DFT results

optB86b-vdW gives monoclinic Cd2MnICl5 (Cm) (remark: doubtful: it includes the strain energy of another functional's geometry) an energy of mixing ΔE_mix (reference states: Cd2MnI6 and Cd2MnCl6, both in space group P-31m) of 10.00 meV per atom.

optB86b-vdW gives monoclinic Cd2MnI5Cl (Cm) (remark: doubtful: it includes the strain energy of another functional's geometry) an energy of mixing ΔE_mix (reference states: Cd2MnI6 and Cd2MnCl6, both in space group P-31m) of 10.27 meV per atom.